Calculations on Ga2 Se1 Te3 Tl2 (space group #42) with DFT (PBE) yield a directionally averaged hole effective mass (harmonic mean) of 0.522 m_0.